Calculated properties

Au8InSb4 [P-1]; r2SCAN meta-GGA; Au 5d PDOS per atom integrated over occupied states 9.7; E_F-referenced center of mass of the occupied Au 5d partial DOS -4.53 eV; In 5s PDOS per atom integrated over occupied states 1.5; E_F-referenced center of mass of the occupied In 5s partial DOS -5.24 eV; In 5p PDOS per atom integrated over occupied states 2.0; E_F-referenced center of mass of the occupied In 5p partial DOS -3.96 eV